r2SCAN meta-GGA gives Sc<sub>6</sub>GeSe<sub>2</sub>S<sub>3</sub> in #12 a plasma frequency ω<sub>p</sub> of 3.87 eV, a root mean square (RMS) electron velocity on the Fermi surface of 4.90 ×10⁵ m/s, a ρλ of 17.2 ×10⁻¹⁶ Ω m², a smallest principal plasma frequency of 3.66 eV, a ħω_p (max) of 4.01 eV and a ρλ product along the best axis of 16.3 ×10⁻¹⁶ Ω m².
r2SCAN meta-GGA predicts that InHf<sub>4</sub>MgN<sub>2</sub> in #187 has a C11 of 268 GPa, a C12 of 60.7 GPa, a C13 of 87.6 GPa, a C33 of 213 GPa and a C44 of 84.4 GPa.